DFT results

With r2SCAN with a full core hole, we obtain for an O atom (neighbours Ga at 1.97 Å (which has 4 O), Zn at 2.03 Å (5 O), In at 2.09 Å (5 O), In at 2.33 Å (4 O); 2.39 Å from the defect) at an O vacancy (charge 0; the missing O was bonded to 1 In, 2 Ga and 1 Zn; nearest metals In at 1.6 Å, Zn at 2.0 Å, Ga at 2.3 Å, Ga at 2.5 Å and Ga at 2.8 Å) in amorphous form of InGaZnO4 (smeared by 1 eV, energy axis anchored to the peak position measured for ZnO) (remark: such values missed their lab check; a learned potential made the glass) an E_onset (O K-edge, σ = 0.25 Mb) of 531.66 eV, a centroid energy of the O K-edge absorption spectrum between 528 and 548 eV of 538.82 eV, a X-ray absorption peak energy Ep (O K edge, 1st of 3 peaks) of 534.3 eV, a photon energy of O K-edge absorption peak 2 of 3 of 538.5 eV and an O K-edge XAS peak energy E_peak (3rd of 3) of 542.8 eV.

Calculations on an O atom (neighbours Ga at 1.91 Å (which has 4 O), In at 2.16 Å (5 O), In at 2.18 Å (6 O), In at 2.33 Å (6 O); 2.5 Å from the defect) at an O vacancy (charge 0; the missing O was bonded to 3 In and 1 Ga; nearest metals In at 2.1 Å, In at 2.1 Å, Ga at 2.2 Å, In at 2.4 Å and In at 2.6 Å) in amorphous In-Ga-Zn oxide (In:Ga:Zn = 3:1:1) (1 eV broadening, energy scale calibrated to ZnO's measured peak) with r2SCAN with half a core hole (remark: such values missed their lab check; a learned potential made the glass; it may ionize in a larger cell) yield an E_onset (O K-edge, σ = 0.25 Mb) of 531.52 eV, a centroid energy of the O K-edge absorption spectrum between 528 and 548 eV of 538.53 eV, a X-ray absorption peak energy Ep (O K edge, 1st of 4 peaks) of 534.2 eV, a photon energy of O K-edge absorption peak 2 of 4 of 538.4 eV, an O K-edge XAS peak energy E_peak (3rd of 4) of 540.2 eV and a 4th peak energy in O K-XANES (of 4 peaks) of 546.0 eV.

With LAK with a full core hole on r2SCAN geometries, we obtain for an O atom (neighbours Ga at 1.85 Å (which has 4 O), Ga at 1.87 Å (5 O), Ga at 2.07 Å (5 O)) in amorphous In-Ga-Zn-O (In:Ga:Zn = 2:2:1) (pristine structure from quench run 3, 1 eV line broadening, absolute energy scale set by the measured peak of ZnO) (remark: such values missed their lab check; a learned potential made the glass) an E_onset (O K-edge, σ = 0.25 Mb) of 532.52 eV, a centroid energy of the O K-edge absorption spectrum between 528 and 548 eV of 538.56 eV, a X-ray absorption peak energy Ep (O K edge, 1st of 4 peaks) of 534.8 eV, a photon energy of O K-edge absorption peak 2 of 4 of 538.3 eV, an O K-edge XAS peak energy E_peak (3rd of 4) of 540.4 eV and a 4th peak energy in O K-XANES (of 4 peaks) of 545.7 eV.

Calculations on an O atom (neighbours Ga at 1.82 Å (which has 4 O), In at 2.14 Å (5 O), In at 2.19 Å (5 O)) in amorphous ternary oxide containing indium and gallium in a mole ratio of 3 to 1 (pristine structure from quench run 3, 1 eV line broadening, absolute energy scale set by the measured peak of ZnO) with LAK with a full core hole on r2SCAN geometries (remark: such values missed their lab check; a learned potential made the glass) yield an E_onset (O K-edge, σ = 0.25 Mb) of 531.65 eV, a centroid energy of the O K-edge absorption spectrum between 528 and 548 eV of 538.53 eV, a X-ray absorption peak energy Ep (O K edge, 1st of 3 peaks) of 533.8 eV, a photon energy of O K-edge absorption peak 2 of 3 of 538.1 eV and an O K-edge XAS peak energy E_peak (3rd of 3) of 541.0 eV.

With r2SCAN with a full core hole, we obtain for an O atom (neighbours Ga at 1.84 Å (which has 4 O), Ga at 1.89 Å (4 O), In at 2.17 Å (5 O); 2.66 Å from the defect) at an O vacancy (charge 0; the missing O was bonded to 3 Ga; nearest metals Ga at 1.6 Å, Ga at 1.6 Å, Ga at 2.4 Å, Ga at 3.2 Å and Zn at 3.4 Å) in amorphous In-Ga-Zn-O (In:Ga:Zn = 1:2:1) (smeared by 1 eV, energy axis anchored to the peak position measured for ZnO) (remark: such values missed their lab check; a learned potential made the glass) an E_onset (O K-edge, σ = 0.25 Mb) of 532.18 eV, a centroid energy of the O K-edge absorption spectrum between 528 and 548 eV of 538.59 eV, a X-ray absorption peak energy Ep (O K edge, 1st of 5 peaks) of 533.4 eV, a photon energy of O K-edge absorption peak 2 of 5 of 535.7 eV, an O K-edge XAS peak energy E_peak (3rd of 5) of 537.3 eV and a 4th peak energy in O K-XANES (of 5 peaks) of 540.4 eV.

With LAK with a full core hole on r2SCAN geometries, we obtain for an O atom (neighbours Ga at 1.87 Å (which has 4 O), Zn at 2.01 Å (5 O), Zn at 2.02 Å (4 O), Zn at 2.09 Å (4 O)) in amorphous In-Ga-Zn-O (In:Ga:Zn = 1:1:4) (pristine structure from quench run 3, 1 eV line broadening, absolute energy scale set by the measured peak of ZnO) (remark: such values missed their lab check; a learned potential made the glass) an E_onset (O K-edge, σ = 0.25 Mb) of 532.45 eV, a centroid energy of the O K-edge absorption spectrum between 528 and 548 eV of 538.64 eV, a X-ray absorption peak energy Ep (O K edge, 1st of 3 peaks) of 534.4 eV, a photon energy of O K-edge absorption peak 2 of 3 of 539.2 eV and an O K-edge XAS peak energy E_peak (3rd of 3) of 542.4 eV.

With r2SCAN with half a core hole, we obtain for an O atom (neighbours Zn at 2.00 Å (which has 5 O), In at 2.10 Å (4 O), In at 2.30 Å (5 O), In at 2.31 Å (5 O); 2.6 Å from the defect) at an O vacancy (charge 0; the missing O was bonded to 1 In, 1 Ga and 1 Zn; nearest metals Ga at 1.6 Å, Zn at 1.7 Å, In at 2.3 Å, In at 3.0 Å and Zn at 3.1 Å) in amorphous In-Ga-Zn oxide (In:Ga:Zn = 4:2:3) (1 eV broadening, energy scale calibrated to ZnO's measured peak) (remark: such values missed their lab check; a learned potential made the glass) an E_onset (O K-edge, σ = 0.25 Mb) of 530.83 eV, a centroid energy of the O K-edge absorption spectrum between 528 and 548 eV of 538.20 eV, a X-ray absorption peak energy Ep (O K edge, 1st of 4 peaks) of 534.8 eV, a photon energy of O K-edge absorption peak 2 of 4 of 537.1 eV, an O K-edge XAS peak energy E_peak (3rd of 4) of 542.4 eV and a 4th peak energy in O K-XANES (of 4 peaks) of 547.0 eV.

Calculations on an O atom (neighbours Ga at 1.94 Å (which has 5 O), Ga at 1.97 Å (4 O), Ga at 2.03 Å (6 O), Ga at 2.06 Å (5 O)) in amorphous form of Ga2O3 (pristine structure from quench run 2, 1 eV line broadening, absolute energy scale set by the measured peak of ZnO) with LAK with a full core hole on r2SCAN geometries (remark: such values missed their lab check; a learned potential made the glass) yield an E_onset (O K-edge, σ = 0.25 Mb) of 533.07 eV, a centroid energy of the O K-edge absorption spectrum between 528 and 548 eV of 539.02 eV, a X-ray absorption peak energy Ep (O K edge, 1st of 2 peaks) of 535.1 eV and a photon energy of O K-edge absorption peak 2 of 2 of 539.7 eV.

With LAK with a full core hole on r2SCAN geometries, we obtain for an O atom (neighbours Ga at 1.83 Å (which has 5 O), In at 2.08 Å (5 O), In at 2.11 Å (6 O)) in amorphous In-Ga-Zn oxide (In:Ga:Zn = 3:1:2) (defect-free, quenched sample 2, 1 eV broadening, energy scale calibrated to ZnO's measured peak) (remark: such values missed their lab check; a learned potential made the glass) an E_onset (O K-edge, σ = 0.25 Mb) of 532.26 eV, a centroid energy of the O K-edge absorption spectrum between 528 and 548 eV of 538.97 eV, a X-ray absorption peak energy Ep (O K edge, 1st of 4 peaks) of 534.1 eV, a photon energy of O K-edge absorption peak 2 of 4 of 536.1 eV, an O K-edge XAS peak energy E_peak (3rd of 4) of 540.9 eV and a 4th peak energy in O K-XANES (of 4 peaks) of 545.0 eV.

With LAK with a full core hole on r2SCAN geometries, we obtain for an O atom (neighbours Zn at 1.88 Å (which has 4 O), Zn at 2.00 Å (5 O), In at 2.13 Å (7 O), Zn at 2.32 Å (5 O)) in amorphous In-Ga-Zn oxide (In:Ga:Zn = 5:1:6) (defect-free, quenched sample 1, 1 eV broadening, energy scale calibrated to ZnO's measured peak) (remark: such values missed their lab check; a learned potential made the glass) an E_onset (O K-edge, σ = 0.25 Mb) of 531.61 eV, a centroid energy of the O K-edge absorption spectrum between 528 and 548 eV of 538.53 eV, a X-ray absorption peak energy Ep (O K edge, 1st of 3 peaks) of 533.5 eV, a photon energy of O K-edge absorption peak 2 of 3 of 539.2 eV and an O K-edge XAS peak energy E_peak (3rd of 3) of 542.0 eV.

Calculations on an O atom (neighbours In at 2.10 Å (which has 5 O), In at 2.18 Å (5 O), In at 2.18 Å (5 O), In at 2.52 Å (6 O)) in amorphous In-Ga-Zn-O (In:Ga:Zn = 10:1:1) (pristine structure from quench run 3, 1 eV line broadening, absolute energy scale set by the measured peak of ZnO) with LAK with a full core hole on r2SCAN geometries (remark: such values missed their lab check; a learned potential made the glass) yield an E_onset (O K-edge, σ = 0.25 Mb) of 531.52 eV, a centroid energy of the O K-edge absorption spectrum between 528 and 548 eV of 538.36 eV, a X-ray absorption peak energy Ep (O K edge, 1st of 3 peaks) of 533.2 eV, a photon energy of O K-edge absorption peak 2 of 3 of 535.9 eV and an O K-edge XAS peak energy E_peak (3rd of 3) of 537.5 eV.

With r2SCAN with half a core hole, we obtain for an O atom (neighbours Ga at 1.91 Å (which has 5 O), In at 2.05 Å (5 O), In at 2.25 Å (6 O), In at 2.36 Å (6 O)) in amorphous In-Ga-Zn oxide (In:Ga:Zn = 2:1:1) (defect-free, quenched sample 3, 1 eV broadening, energy scale calibrated to ZnO's measured peak) (remark: such values missed their lab check; a learned potential made the glass) an E_onset (O K-edge, σ = 0.25 Mb) of 531.08 eV, a centroid energy of the O K-edge absorption spectrum between 528 and 548 eV of 539.14 eV, a X-ray absorption peak energy Ep (O K edge, 1st of 4 peaks) of 534.7 eV, a photon energy of O K-edge absorption peak 2 of 4 of 539.7 eV, an O K-edge XAS peak energy E_peak (3rd of 4) of 541.2 eV and a 4th peak energy in O K-XANES (of 4 peaks) of 546.9 eV.

With r2SCAN with a full core hole, we obtain for an O atom (neighbours Ga at 1.95 Å (which has 4 O), Zn at 2.09 Å (4 O), In at 2.13 Å (5 O), In at 2.28 Å (6 O); 2.47 Å from the defect) at an O vacancy (charge +2; the missing O was bonded to 3 In; nearest metals In at 2.2 Å, In at 2.9 Å, In at 3.0 Å, Zn at 3.1 Å and Ga at 3.6 Å) in amorphous In-Ga-Zn oxide (In:Ga:Zn = 2:1:2) (1 eV broadening, energy scale calibrated to ZnO's measured peak) (remark: such values missed their lab check; a learned potential made the glass) an E_onset (O K-edge, σ = 0.25 Mb) of 532.07 eV, a centroid energy of the O K-edge absorption spectrum between 528 and 548 eV of 538.22 eV, a X-ray absorption peak energy Ep (O K edge, 1st of 2 peaks) of 534.7 eV and a photon energy of O K-edge absorption peak 2 of 2 of 537.8 eV.

Calculations on an O atom (neighbours Ga at 1.87 Å (which has 4 O), Ga at 1.88 Å (4 O), Ga at 1.91 Å (3 O); 3.16 Å from the defect) at an O vacancy (charge 0; the missing O was bonded to 2 In and 1 Ga; nearest metals Ga at 1.5 Å, In at 1.7 Å, In at 2.7 Å, Ga at 3.1 Å and Ga at 3.2 Å) in amorphous ternary oxide containing indium and gallium in a mole ratio of 1 to 1 (smeared by 1 eV, energy axis anchored to the peak position measured for ZnO) with r2SCAN with half a core hole (remark: such values missed their lab check; a learned potential made the glass) yield an E_onset (O K-edge, σ = 0.25 Mb) of 532.93 eV, a centroid energy of the O K-edge absorption spectrum between 528 and 548 eV of 539.32 eV, a X-ray absorption peak energy Ep (O K edge, 1st of 3 peaks) of 536.4 eV, a photon energy of O K-edge absorption peak 2 of 3 of 540.1 eV and an O K-edge XAS peak energy E_peak (3rd of 3) of 544.1 eV.

With LAK with a full core hole on r2SCAN geometries, we obtain for an O atom (of a hydroxyl; neighbours Zn at 1.97 Å (which has 4 O), In at 2.15 Å (5 O); H at 0.970 Å; 0.97 Å from the defect) at interstitial H (charge +1; as a hydroxyl; nearest metals Zn at 2.5 Å, In at 2.5 Å, Zn at 2.8 Å, In at 2.8 Å and Zn at 2.8 Å) in amorphous In-Ga-Zn-O (In:Ga:Zn = 1:3:6) (smeared by 1 eV, energy axis anchored to the peak position measured for ZnO) (remark: such values missed their lab check; a learned potential made the glass) an E_onset (O K-edge, σ = 0.25 Mb) of 533.04 eV, a centroid energy of the O K-edge absorption spectrum between 528 and 548 eV of 539.06 eV, a X-ray absorption peak energy Ep (O K edge, 1st of 2 peaks) of 534.5 eV and a photon energy of O K-edge absorption peak 2 of 2 of 537.9 eV.

Calculations on an O atom (neighbours Zn at 1.95 Å (which has 4 O), Zn at 1.97 Å (5 O), Zn at 2.16 Å (5 O), In at 2.17 Å (6 O)) in amorphous In-Zn oxide (In:Zn = 1:1) (defect-free, quenched sample 3, 1 eV broadening, energy scale calibrated to ZnO's measured peak) with LAK with a full core hole on r2SCAN geometries (remark: such values missed their lab check; a learned potential made the glass) yield an E_onset (O K-edge, σ = 0.25 Mb) of 531.35 eV, a centroid energy of the O K-edge absorption spectrum between 528 and 548 eV of 538.51 eV, a X-ray absorption peak energy Ep (O K edge, 1st of 3 peaks) of 533.7 eV, a photon energy of O K-edge absorption peak 2 of 3 of 538.2 eV and an O K-edge XAS peak energy E_peak (3rd of 3) of 541.0 eV.